{"formula": "SiH(SiH3)2-GeH3 + HO2⁻ reaction in aqueous solution (Si–Ge bond oxidation, SiGe cluster model)", "case": "3 further explicit waters, etchant at 1 mol/L, multistep oxidation", "xc": "ωB97M-V/SMD//B3LYP-D4", "remark": "this method missed its lab check", "ΔG of the reactant complex vs. separated reactants (25 °C) [kJ mol⁻¹]": 24.8, "ΔG‡(TS1) vs. separated reactants (Si–O formation, 25 °C) [kJ mol⁻¹]": 34.0, "Gibbs free energy change for forming the intermediate adduct from the separated reactants at 25 °C [kJ mol⁻¹]": 14.4, "ΔG(isolated reactants → TS2) at 25 °C (Ge-O formation, Si-Ge and O-O cleavage and H transfer in TS2) [kJ mol⁻¹]": 49.9, "Gibbs free energy of the product complex relative to the separated reactants at 25 °C [kJ mol⁻¹]": -401.1}
{"formula": "Si-Si scission by HF(aq) (Si model cluster: Si(SiH3)(OH)F-SiH3)", "case": "3 further explicit waters, etchant at 1 mol/L, associative path", "xc": "PBE0-D3(BJ)/SMD//B3LYP-D4", "remark": "this method missed its lab check", "ΔG of the reactant complex vs. separated reactants (25 °C) [kJ mol⁻¹]": 14.1, "Gibbs energy change at 25 °C on going from the separated reactants to transition state 1 (Si-F formation accompanied by 2 H transfers) [kJ mol⁻¹]": 33.6, "ΔG(INT1, adduct) at 25 °C relative to separated reactants [kJ mol⁻¹]": 26.4, "ΔG(TS2, Si–Si cleavage) vs. separated reactants at 25 °C [kJ mol⁻¹]": 76.3, "Gibbs free energy of the second intermediate (bond cleaved, new group on the central atom) relative to the separated reactants at 25 °C [kJ mol⁻¹]": 60.8, "Gibbs free energy of the product complex relative to the separated reactants at 25 °C [kJ mol⁻¹]": -88.5}
{"formula": "the aqueous cleavage of the Sc-O bond of Sc(OH)2(H2O)-OSc(OH)2(H2O) (a cluster model of Sc2O3) by HF2⁻", "case": "3 further explicit waters, etchant at 1 mol/L, a path on which the metal first binds the new group", "xc": "ωB97M-V/C-PCM//B3LYP-D4", "remark": "this method missed its lab check; includes the metal's uptake of water; the metal may hold too few waters; forms with a further bridge, which can be much lower, were left out", "ΔG of the reactant complex vs. separated reactants (25 °C) [kJ mol⁻¹]": -77.3, "ΔG‡(TS1) vs. separated reactants (Sc–F formation, 25 °C) [kJ mol⁻¹]": -48.1, "relative Gibbs energy of intermediate 1 (bond intact, new group other than H2O on the metal center, 25 °C, separated reactants = 0) [kJ mol⁻¹]": -140.3, "relative free energy of TS2 at 25 °C (Sc-F bond formation, separated reactants taken as zero) [kJ mol⁻¹]": -104.1, "Gibbs energy of the 2nd intermediate with respect to the infinitely separated reactants at 25 °C (bond retained, new group other than water coordinated to the metal) [kJ mol⁻¹]": -169.8, "ΔG‡ of TS3 (step with 2 H transfers) with respect to the separated reactants at 25 °C [kJ mol⁻¹]": -120.1}
{"formula": "aqueous oxidation of the Si-H bond of Si-H on the dimer of a nine-atom cage cut from Si(100) and capped with H (a cluster model of silicon) by peracetic acid", "case": "3 further explicit waters, etchant at 1 mol/L, one-step oxidation", "xc": "ωB97M-V/SMD//B3LYP-D4", "remark": "this method missed its lab check", "ΔG of the reactant complex vs. separated reactants (25 °C) [kJ mol⁻¹]": 22.9, "Gibbs free energy of the product complex relative to the separated reactants at 25 °C [kJ mol⁻¹]": -389.2}